First-principles data

According to GGA-PBEsol, the (112̄0) surface plane of As1 Ba1 Sb1 (P3m1) (12.0 Å film) has a DOS within ~0.2 eV of E_F of 0.392 states/eV per atom.